{"compound": "SnP2S6", "space_group": "R3", "method": "the RPA on a reaction (on r²SCAN's orbitals)", "reaction energy ΔE for decomposition releasing solid S in the random-phase approximation [eV per S atom]": 0.34}
{"compound": "Ag2SiS3", "space_group": "P2_1/c, #14", "method": "the RPA on a reaction (on r²SCAN's orbitals)", "reaction energy ΔE for decomposition releasing solid S in the random-phase approximation [eV per S atom]": 0.41}
{"compound": "orthorhombic SiS2", "space_group": "Ibam", "method": "the RPA on a reaction (on r²SCAN's orbitals)", "reaction energy ΔE for decomposition releasing solid S in the random-phase approximation [eV per S atom]": 1.16}